First-principles data

According to DFT-HSE06, strontium copper bismuth antimonide (Sr4Cu4BiSb3) (Imm2) has a computed energy band gap of 0.45 eV.

At the DFT-r2SCAN level, Zn2PAs3 (Cmc21) shows a ρ of 4.964 g/cc, an avg. NN distance rNN of 2.344 Å, a unit cell dimension a of 11.77 Å, a unit cell dimension b of 6.792 Å, a lattice parameter c of 6.468 Å and a mean separation ⟨d⟩ between arsenic and its 4 closest neighbors of 2.412 Å.

At the DFT-r2SCAN level, Ba2Cu3AgO4 (C2/m) shows a ρ of 6.217 g/cc, an avg. NN distance rNN of 2.003 Å, a unit cell dimension a of 11.59 Å, a unit cell dimension b of 5.677 Å, a lattice parameter c of 5.860 Å and an interaxial angle β in the conventional cell of 118.0 °.

According to PET-OMAD-S (machine-learned potential), a (001)-oriented surface of barium iridium arsenide (BaIrAs2) (Cmcm) (4.5 Å film) has a specific surface energy of 0.58 J/m².

At the DFT-r2SCAN level, a HfGeO4(001) slab (P21212) (11.0 Å film) shows an electron affinity of 1.97 eV.

At the PET-OMat-S (machine-learned potential) level, a sulfur substitutional on nitrogen (next to 3 Ti and 3 Zr) in zirconium titanium vanadium nitride (ZrTi2VN4) (R-3m) (1 in 16) shows a substitution energy of 2.68 eV.

At the DFT-r2SCAN level, Mn substituting for Ni in La2CoNiO6 (R-3) (1 in 4) shows a net spin magnetisation per cell of 13.06 μB and a largest local magnetic moment (spin contribution) of 2.949 μB.

At the DFT-HSE06 level, a neutral barium-site vacancy (13-fold site) in barium bismuth oxide (Ba5Bi2O2) (P4/mmm) (36-atom cell) (remark: doubtful) shows a net spin magnetisation per cell of 0.496 μB and a largest local magnetic moment (spin contribution) of 0.071 μB.

According to vdW-DF3-opt2, a Mg2La2Sb2N(001) slab (I4/mmm) (8.0 Å film) (remark: doubtful: it includes the strain energy of another functional's geometry) has a specific surface energy of 0.56 J/m².

At the r2SCAN+D3(BJ)-ATM level, titanium platinum sulfide (TiPt4S10) (P-3m1) shows a computed largest energy gap near the Fermi level of 0.293 eV and a computed energy gap between occupied and unoccupied states of 0.293 eV.

According to DFT-PBEsol, a neutral sulfur-site vacancy (site 2 of 6) in Cd7HgS6Te2 (P3m1) (48-atom cell, from the pure elements) has a formation enthalpy of 2.60 eV.

According to r2SCAN+SOC, a (11-20)-oriented surface of hafnium titanium nitride (HfTiN2) (R-3m) (7.7 Å film) has a density of electronic states g(E) within roughly 0.2 eV on either side of the Fermi level of 0.546 states/eV per atom.